crystal  space group  theory  result
rhombohedral Ga4MgPd2Sr  No. 166  r2SCAN  n(Pd 4d) per atom summed over filled states 9.3; band center ε_4d − EF of occupied Pd states -3.44 eV; n(Ga 4s) per atom summed over filled states 1.3; band center ε_4s − EF of occupied Ga states -6.19 eV; n(Ga 4p) per atom summed over filled states 2.4; band center ε_4p − EF of occupied Ga states -2.83 eV
tetragonal Ga16Ir3La4  No. 123  r2SCAN  n(Ga 4s) per atom summed over filled states 1.1; band center ε_4s − EF of occupied Ga states -6.27 eV; n(Ga 4p) per atom summed over filled states 2.0; band center ε_4p − EF of occupied Ga states -3.28 eV